crystal	space group	case	theory	result
Co2Ti3Ge4	C2/m	-	mBEEF	density of states within about 0.4 eV of the Fermi level 0.651 states/eV per atom
Ni2Pd4AgBi	P4/mmm	-	r2SCAN+rVV10	density of states within about 0.4 eV of the Fermi level 0.735 states/eV per atom; spin polarisation near the Fermi level -49.12 %; largest spin moment on one atom 0.633 μB; energy of mixing from Pd6AgBi and Ni6AgBi in the P4/mmm structure 35.25 meV/atom
LaMn4Se8	R-3m	neutral vacant Mn site (Va_{Mn}) (site 2 of 2), 26-atom cell	DFT-r2SCAN	density of states within about 0.4 eV of the Fermi level 0.442 states/eV per atom; spin polarisation near the Fermi level 84.45 %; net spin moment of the cell 23 μB; largest spin moment on one atom 4.340 μB
Ti6PtSn2	P-62m	neutral Sn vacancy, 27-atom cell	DFT-PBEsol	density of states within about 0.4 eV of the Fermi level 1.222 states/eV per atom
Sn2AsTe	P-3m1	neutral vacant Sn site (Va_{Sn}) (next to 6 As), 36-atom cell	DFT-PBEsol	density of states within about 0.4 eV of the Fermi level 0.440 states/eV per atom
LaRhPdGa2	I-4m2	Li substituting for Pd, 1 in 5	DFT-r2SCAN	density of states within about 0.4 eV of the Fermi level 0.629 states/eV per atom
Sc6GeSe2S3	C2/m	neutral vacant Se site (Va_{Se}), 36-atom cell	DFT-PBEsol	density of states within about 0.4 eV of the Fermi level 0.453 states/eV per atom
TiCu2	Cmcm	-	DFT-r2SCAN	density of states within about 0.4 eV of the Fermi level 0.534 states/eV per atom